At the HSE06 hybrid DFT level, single H adatom on a freestanding 1T-PtS₂ monolayer (remark: such values missed their lab check) shows a transition level above valence band (+1/0) of 1.32 eV, a transition level below conduction band (+1/0) of 1.37 eV, a transition level relative to the vacuum level (+1/0) of -5.70 eV, a transition level above valence band (0/-1) of 2.22 eV, a transition level below conduction band (0/-1) of 0.46 eV and a transition level relative to the vacuum level (0/-1) of -4.79 eV.
At the r2SCAN meta-GGA level, Ta on In's site in bixbyite In2O3 [Ia-3] (C2-symmetric In site, charge +2) shows a displacement of Ta from the lattice site of 0.01 Å.
According to r²SCAN ΔSCF on HSE06 geometries, the mean line of the regular O atoms inside the orthorhombic HfO2 in a stack of layer of (100)-oriented o-HfO₂ with an amorphous Al₂O₃ underlayer (remark: one small model of the interface) has a core-level O 1s binding energy (from the valence band maximum of orthorhombic HfO2, calibrated to one measured line) of 528.09 eV.
According to r²SCAN with spin–orbit coupling + Boltzmann transport with a constant relaxation time, Heusler Cu₂ZrAl [Fm3̄m, No. 225] (DFT-r2SCAN optimised crystal structure) (remark: the same calculation in r2SCAN missed its lab check on Hall coefficients for a constant mean free path) has an ordinary weak-field Hall coefficient at 295 K (negative if electron-like) of -2.24 ×10⁻¹⁰ m³/C.
At the r2SCAN meta-GGA level, Pt on Si's site in 3C-SiC [F-43m] (charge +2) shows an on-site force constant of Pt (in any direction) of 19.7 eV/Å².
At the DFT-LDA level, wurtzite AlN doped with 8.33% In on the cation sites (stress-free, Al₄₄In₄N₄₈ SQS supercell, one configuration) (remark: the same calculation in HSE06 missed its lab check) shows a calculated band gap (counting any defect levels) of 3.60 eV.
According to rev-vdW-DF2//r²SCAN+rVV10, the reaction aniline → C6H6N* + H* (by C-H scission) on clean (110) surface of tantalum (supercell area of 1.23 nm²) (remark: r2SCAN+rVV10 missed its lab check on barriers) has an activation barrier (from the adsorbed state) of 0.49 eV and a transition-state energy (relative to the separated reactants) of -2.66 eV.
At the r²SCAN + T-matrix and Boltzmann transport level, a zinc-on-aluminum substitution (Zn_{Al}) in zincblende AlSb (defects of charge -1 at 1 × 10²⁰ cm⁻³, no scattering by free electrons or holes) (remark: this method missed its lab check on dopants that give free carriers; the defect's scattering is probably a little low) shows a lattice thermal conductivity at 300 K (with only the defect's force-constant change) of 52.5 W/(m K).
According to RPBE, the surface vacancy on fcc Cu(111) (unreconstructed) (remark: the same calculation in r2SCAN missed its lab check on pure metals' adatoms) has a migration barrier of 0.63 eV and an activation energy of diffusion, formation plus migration of 1.35 eV.
According to PBE0-D3(BJ)/SMD//B3LYP-D4 with no outer waters, the aqueous equilibrium [Cu(H2O)6]²⁺ + P2O7⁴⁻ ⇌ [Cu(P2O7)(H2O)4]²⁻ + 2 H2O (ligand, in any protonation state: pyrophosphate) (remark: the same calculation in ωB97M-V/SMD missed its lab check; the method's mean absolute error on like measurements is 8.8 log units) has a log10 of the binding constant at 25 °C of 33.3.
At the r²SCAN+rVV10 level, AlN (wurtzite), Mg content 8.33% and Ta content 4.17% of cation sites (0 GPa, Al₄₂Mg₄Ta₂N₄₈ quasirandom supercell, single configuration, one polar domain) (remark: not checked against measurements) shows an elastic constant C11 of 371 GPa, an elastic constant C12 of 137 GPa, an elastic constant C13 of 113 GPa, an elastic constant C33 of 327 GPa and an elastic constant C44 of 113 GPa.
According to B2GP-PLYP-D3(BJ)//ωB97X-D3(BJ), the reaction FeBr₂(CO)₂(g) + e⁻ → FeBr₂(CO)⁺(g) + CO(g) + 2e⁻ (remark: not checked against measurements) has a thermochemical threshold energy at 0 K of 9.78 eV.
At the RPBE//rev-vdW-DF2 level, the reaction COH* → OH* + C* on Si-terminated C49-TiSi2(021) (axes a < c < b) shows an activation barrier from the adsorbed reactant of 0.33 eV.
At the HSE06 ΔSCF on r²SCAN+rVV10 geometries level, an N atom (bonded to H and 2 C, and to Al of the surface) of intact adsorbed HNEt2 on amorphous Al2O3 with 7.2 OH per nm² (coverage 0.90 per nm²) (remark: not checked against measurements; one small patch, and a learned potential made the glass; the surface is metastable, as it has a lower form) shows a core-level N 1s binding-energy shift (relative to N bonded to H and 2 C in gaseous HNEt2) of 1.27 eV.
At the HSE06 hybrid DFT level, interstitial carbon (Cᵢ) in beta-Si₃N₄ (overall spin moment 0 μB when the defect charge is +4, 1 μB when it is +3) (remark: an unsure charge correction) shows a transition level above valence band (+4/+3) of 0.10 eV and a transition level below conduction band (+4/+3) of 5.66 eV.
At the ωB97X-D3(BJ) level, the transition state of the gas-phase reaction MoH2Cp2 + HOSiH2OSiH2OH → MoH(OSiH2OSiH2OH)Cp2 + H2 (singlet path; path: proton relay through the neighboring OH; second reactant: a molecular model of a pair of neighbouring silanols; surface modeled: silica) shows a Mo-H distance (breaking bond) of 2.32 Å, a Mo-H Mayer bond order (breaking bond) of 0.20, a H-O distance (shorter breaking bond) of 0.99 Å, a H-O Mayer bond order (shorter breaking bond) of 0.86, a H-O distance (longer breaking bond) of 1.76 Å and a H-O Mayer bond order (longer breaking bond) of 0.04.
At the r²SCAN+rVV10 level, one H2O molecule in non-crystalline Al₃O₃N (lowest-energy site in one cell, centered 2.27 Å from the nearest atom of the pristine glass, shortest contact H–O 1.58 Å) (remark: not checked against measurements; a learned potential made the glass; for the intact gas, which may also react with the glass) shows a solution energy (from the free gas, negative if bound) of -0.71 eV and a zero-point correction to the solution energy of 0.14 eV.
According to r2SCAN meta-GGA, an O atom (bonded to 2 In and 1 Ga; 2.71 Å from the defect) at interstitial H (charge +1; as a hydroxyl; nearest metals In at 2.6 Å, Ga at 2.8 Å, In at 2.8 Å, Ga at 3.0 Å and Ga at 3.0 Å) in amorphous oxide of In and Ga in the atomic ratio 1:1 (remark: not checked against measurements; a learned potential made the glass; without the cell's charged background, about 0.2 eV higher per unit of positive charge; with the core hole its sign may differ) has an initial-state O 1s binding-energy shift (relative to its element's mean in the defect-free film) of -0.16 eV and an initial-state O 1s binding-energy shift (relative to the same atom without the defect) of 0.21 eV.
According to PBEsol on HSE06 geometries, the model's 5 O atoms bonded to two Ga, one In and one Zn in the amorphous InGa3Zn2O8 in a stack of non-crystalline HfO₂ layer over a non-crystalline InGa₃Zn₂O₈ underlayer (remark: atoms' shifts narrowly missed their lab check; one small model of the interface) has a mean initial-state O 1s binding-energy shift (relative to the mean line inside the amorphous InGa3Zn2O8) of 0.14 eV, a lowest initial-state O 1s binding-energy shift (relative to the mean line inside the amorphous InGa3Zn2O8) of -0.39 eV and a highest initial-state O 1s binding-energy shift (relative to the mean line inside the amorphous InGa3Zn2O8) of 0.67 eV.
At the PBE0-D3(BJ) on r²SCAN+rVV10 geometries level, the reaction Si-O + HF → Si-F + H-O of one molecule with one Si-O bond in low-k organosilicate glass (SiCOH) with a 1:3 CH3:Si ratio (Si₃₀C₁₀O₅₅H₃₀ supercell) (for the bond with the lowest-lying transition state identified) (remark: barely checked against measurements; the glass is a bond-switching model; probably about 0.2 eV too low, to judge by coupled cluster on molecules) shows an activation barrier (from the molecule's lowest state beside the bond) of 1.00 eV.
According to transition-state theory on optB88-vdW//r²SCAN+rVV10, MoOF4 adsorbed on a full inhibitor layer of acetic acid (bound by AcOH → C2H3O2* + ½ H2; 5.6 per nm²) on clean (100)-oriented TiN surface (in-plane cell area 1.78 nm², pressure of the gas 10 Pa) (remark: not checked against measurements; each molecule is taken to wait as the bound ion; its electronic state is in doubt; the adsorbed precursor is ionized, so this holds only at about one per cell; with estimated vibrations) has a log10 of the equilibrium fractional coverage by the intact molecule, ignoring reactions (400 °C) of -3.3.
According to harmonic transition-state theory on r²SCAN+rVV10//rev-vdW-DF2, the reaction SiH4* → SiH3* + H* on Ni/Si-terminated NiSi(111) precovered with 1.3 (Cp) per nm² (A = 1.54 nm²) (remark: the same calculation in rev-vdW-DF2 missed its lab check on clean surfaces' barriers; the barrier may be too low, as DFT didn't follow the whole path) has a log10 of the backward rate constant in s⁻¹ (300 °C, per site at unit coverages) of -0.1 and a log10 of the reaction probability per collision from the gas (300 °C, if the layer doesn't block it) of -0.4.
According to rev-vdW-DF2, Hf(MeCp)2Me(OMe) adsorbed on Mo(110), with half a layer of O in threefold hollows (2×1) (coverage 0.55 per nm², intact) (remark: not checked against measurements; at best metastable, as a reacted form is lower in r2SCAN+rVV10) has an adsorption energy (negative if bound) of -1.44 eV.
At the ωB97M-V//ωB97X-D3(BJ) level, the dissociative (e,2e) reaction of gas-phase InOF leading to neutral InF and the O⁺ ion (remark: not checked against measurements) shows a thermochemical threshold energy at 0 K of 15.67 eV.
According to r²SCAN+rVV10, single Sb atom on unsupported 1H-phase WSe₂ monolayer with a pore left by removing one W and its full shell of six Se (at its adsorption site) (remark: this method missed its lab check) has a distance from the sheet's mid-plane of 0.00 Å.
According to r²SCAN+rVV10, one CO2 molecule in organosilicate glass (SiCOH) with two methyl groups to three Si (modelled as Si27C18O45H54) (at one cell's bottleneck, centred 1.94 Å from the nearest atom of the undisturbed glass, closest contact O to H 2.41 Å) (remark: not checked against measurements; the glass is a bond-switching model; what the saddle joins is unconfirmed; the top is approximate, as no saddle converged) has a barrier to permeation (highest point of the easiest path through the glass, relative to the free gas) of -0.16 eV, a barrier to diffusion (highest point of the easiest path through the glass, relative to the lowest site) of 0.23 eV and a zero-point correction to the barrier to permeation of 0.02 eV.
According to HSE06 (relaxed in HSE06), a H₂ molecule at an interstitial site in amorphous InGaZnO with an In:Ga:Zn ratio of 5:1:3 (EF at the CBM, relative to H₂ gas) (remark: a learned potential made the glass; not checked against measurements) has a standard deviation over sites beside voids of the formation energy (charge 0, where H2 stays whole) of 0.16 eV.
At the transition-state theory with Eckart tunneling on CCSD(T)//ωB97X-D3(BJ) level, the gas-phase conversion of Ga(CH₃)₃ to Ga(SiCl₃)(CH₃)₂ via silylation by SiHCl₃ with release of CH₄ (remark: not checked against measurements; its basis overbinds saddles with such heavy atoms, so the barrier is probably too low) shows a log10 of the rate constant in cm³ molecule⁻¹ s⁻¹ (100 °C, high-pressure limit) of -32.8, a log10 of the rate constant in cm³ molecule⁻¹ s⁻¹ (200 °C, high-pressure limit) of -29.1, a log10 of the rate constant in cm³ molecule⁻¹ s⁻¹ (300 °C, high-pressure limit) of -26.5 and a log10 of the rate constant in cm³ molecule⁻¹ s⁻¹ (400 °C, high-pressure limit) of -24.7.
At the r²SCAN+rVV10 on r²SCAN geometries level, interstitial Cu in amorphous ZnSnO₃ (averaged over the lowest-energy site in each cell) (remark: not checked against measurements; a learned potential made the glass) shows a transition level above valence band (+2/+1) of 0.90 eV.
According to HSE06-D3(BJ)//r²SCAN+rVV10 with a ωB97M-V cluster correction, the reaction SiH2Br2(g) → SiH2Br* + Br* (dissociative adsorption) at two bonded surface atoms (bare Si and bare Si) on otherwise H-passivated Si(110) surface (simulation cell of area 1.25 nm²) (remark: r2SCAN+rVV10 missed its lab check on barriers) has an activation barrier (from the adsorbed state) of 0.05 eV, a transition-state energy (relative to the separated reactants) of -0.57 eV, a reverse barrier of 2.11 eV and an overall barrier (largest rise from any state to a later one) of 0.05 eV.
At the r²SCAN+rVV10 level, an unsupported (110) nanosheet comprising 8 cationic layers of m-Hf₀.₅Zr₀.₅O₂ (P21/c) (alternating Hf and Zr planes, 1 H₂O adsorbed per 38 Å² cell on each surface) (remark: not checked against measurements) shows an energy relative to the bulk monoclinic (P21/c) phase and free H2O at 0 K of 284.7 meV per cation and an energy of the crystal that it was cut from relative to the bulk monoclinic (P21/c) phase of 0.4 meV per cation.
According to B3LYP-D4/C-PCM, the third transition state (TS3) on the pathway in which OH⁻ attacks SiH₂F-GeH₃ (a cluster representing SiGe) in water and cleaves its Si–Ge bond (3 further explicit waters, etchant at 1 mol/L, associative path; at this point: H transfer) has a Si-Ge distance (bond to the leaving group) of 4.188 Å and a magnitude of the imaginary frequency of 1175 cm-1.